DFT results

We ran r2SCAN+rVV10 on K2Ag2CaCl6 (space group C2/m) and found that its average Bader volume of K is 22.2 Å3, its average Bader volume of Ag is 23.1 Å3, its average Bader volume of Ca is 13.0 Å3 and its average Bader volume of Cl is 33.3 Å3.

When C2H2BrN3 (space group Pbca) is calculated with r2SCAN+rVV10, the average Bader volume of C is 8.0 Å3, the average Bader volume of H is 3.8 Å3, the average Bader volume of N is 14.5 Å3 and the average Bader volume of Br is 34.1 Å3.

When AuAs (space group P42/mmc) is calculated with r2SCAN, the average Bader volume of Au is 27.2 Å3 and the average Bader volume of As is 21.3 Å3.

When zinc-blende HgTe is calculated with r2SCAN+rVV10, the average Bader volume of Hg is 30.0 Å3 and the average Bader volume of Te is 39.5 Å3.

When ZrOsP (space group Pnma) is calculated with r2SCAN, the average Bader volume of Zr is 12.7 Å3, the average Bader volume of Os is 18.3 Å3 and the average Bader volume of P is 15.1 Å3.

We ran r2SCAN on Y6Co2Pd (space group Immm) and found that its average Bader volume of Y is 21.1 Å3, its average Bader volume of Co is 26.9 Å3 and its average Bader volume of Pd is 38.8 Å3.

When Na2Cu(OH)4 (space group Pna21) is calculated with r2SCAN+U, the average Bader volume of Na is 8.0 Å3, the average Bader volume of Cu is 10.5 Å3, the average Bader volume of O is 15.6 Å3 and the average Bader volume of H is 2.4 Å3.

We ran r2SCAN on YAgO3 (space group Pbcm) and found that its average Bader volume of Y is 12.3 Å3, its average Bader volume of Ag is 15.3 Å3 and its average Bader volume of O is 12.8 Å3.

When Rb3InNp3S8 (space group R-3m) is calculated with r2SCAN+rVV10, the average Bader volume of Rb is 28.2 Å3, the average Bader volume of In is 16.0 Å3, the average Bader volume of Np is 20.4 Å3 and the average Bader volume of S is 32.4 Å3.

We ran r2SCAN+rVV10 on Si2Te2I (space group P-1) and found that its average Bader volume of Si is 16.6 Å3, its average Bader volume of Te is 45.9 Å3 and its average Bader volume of I is 50.3 Å3.

We ran r2SCAN on Pd3PtIn (space group P-1) and found that its average Bader volume of Pd is 15.7 Å3, its average Bader volume of Pt is 17.8 Å3 and its average Bader volume of In is 14.1 Å3.

When Sc4Hf2Sn3C3 (space group C2/c) is calculated with r2SCAN, the average Bader volume of Sc is 10.8 Å3, the average Bader volume of Hf is 14.1 Å3, the average Bader volume of Sn is 31.0 Å3 and the average Bader volume of C is 16.7 Å3.

When CaNbAl11 (space group C2/m) is calculated with r2SCAN, the average Bader volume of Ca is 14.1 Å3, the average Bader volume of Nb is 22.4 Å3 and the average Bader volume of Al is 17.6 Å3.

When HfCu2Ga2 (space group I4/mmm) is calculated with r2SCAN, the average Bader volume of Hf is 15.5 Å3, the average Bader volume of Cu is 13.8 Å3 and the average Bader volume of Ga is 16.3 Å3.

We ran r2SCAN on La12Ni6Zn (space group Im-3) and found that its average Bader volume of La is 28.7 Å3, its average Bader volume of Ni is 22.5 Å3 and its average Bader volume of Zn is 38.5 Å3.

When Cs3Ca2PbI9 (space group P-3m1) is calculated with r2SCAN+rVV10, the average Bader volume of Cs is 46.2 Å3, the average Bader volume of Ca is 14.0 Å3, the average Bader volume of Pb is 25.0 Å3 and the average Bader volume of I is 56.1 Å3.

When V2RhAl2 (space group I4/mmm) is calculated with r2SCAN, the average Bader volume of V is 13.1 Å3, the average Bader volume of Rh is 24.5 Å3 and the average Bader volume of Al is 8.9 Å3.

We ran r2SCAN on Y2TiIr4Ga3 (space group P-4m2) and found that its average Bader volume of Y is 15.3 Å3, its average Bader volume of Ti is 10.7 Å3, its average Bader volume of Ir is 24.7 Å3 and its average Bader volume of Ga is 13.7 Å3.

When WMo2MnB4 (space group Amm2) is calculated with r2SCAN, the average Bader volume of W is 12.9 Å3, the average Bader volume of Mo is 12.5 Å3, the average Bader volume of Mn is 9.4 Å3 and the average Bader volume of B is 8.1 Å3.

When Mg3Au4Al2 (space group C2/m) is calculated with r2SCAN, the average Bader volume of Mg is 6.0 Å3, the average Bader volume of Au is 31.2 Å3 and the average Bader volume of Al is 8.7 Å3.

When ScZnAl (space group P63/mmc) is calculated with r2SCAN, the average Bader volume of Sc is 12.1 Å3, the average Bader volume of Zn is 24.1 Å3 and the average Bader volume of Al is 16.7 Å3.

We ran r2SCAN+rVV10 on C7H5ClN2O (space group P21/c) and found that its average Bader volume of C is 9.0 Å3, its average Bader volume of H is 4.9 Å3, its average Bader volume of O is 14.5 Å3, its average Bader volume of N is 16.6 Å3 and its average Bader volume of Cl is 28.4 Å3.

We ran r2SCAN+rVV10 on InMoS2 (space group P63/mmc) and found that its average Bader volume of In is 26.3 Å3, its average Bader volume of Mo is 12.6 Å3 and its average Bader volume of S is 20.4 Å3.

When AgPt2Te3 (space group P-3m1) is calculated with r2SCAN, the average Bader volume of Ag is 21.2 Å3, the average Bader volume of Pt is 21.9 Å3 and the average Bader volume of Te is 27.5 Å3.

When Hf2PtAs (space group P21/m) is calculated with r2SCAN, the average Bader volume of Hf is 14.0 Å3, the average Bader volume of Pt is 25.3 Å3 and the average Bader volume of As is 21.8 Å3.

We ran r2SCAN on FeRhAs6 (space group C2/m) and found that its average Bader volume of Fe is 11.4 Å3, its average Bader volume of Rh is 17.0 Å3 and its average Bader volume of As is 19.8 Å3.

When AcBrClF (space group R3m) is calculated with r2SCAN+rVV10, the average Bader volume of Ac is 22.5 Å3, the average Bader volume of Br is 38.8 Å3, the average Bader volume of Cl is 32.1 Å3 and the average Bader volume of F is 13.0 Å3.

We ran r2SCAN on UIr2Ge2 (space group P4/nmm) and found that its average Bader volume of U is 20.4 Å3, its average Bader volume of Ir is 21.0 Å3 and its average Bader volume of Ge is 13.7 Å3.

When Cs2Bi2Al2O7 (space group P-3m1) is calculated with r2SCAN, the average Bader volume of Cs is 33.7 Å3, the average Bader volume of Bi is 28.0 Å3, the average Bader volume of Al is 3.6 Å3 and the average Bader volume of O is 18.3 Å3.

When NaYS2 (space group R-3m) is calculated with r2SCAN, the average Bader volume of Na is 9.3 Å3, the average Bader volume of Y is 14.3 Å3 and the average Bader volume of S is 33.5 Å3.

We ran r2SCAN on Am2(CN2)Cl2 (space group C2/m) and found that its average Bader volume of Am is 22.8 Å3, its average Bader volume of C is 6.4 Å3, its average Bader volume of N is 16.0 Å3 and its average Bader volume of Cl is 29.4 Å3.

When VGe2 (space group I4/mmm) is calculated with r2SCAN, the average Bader volume of V is 10.6 Å3 and the average Bader volume of Ge is 16.4 Å3.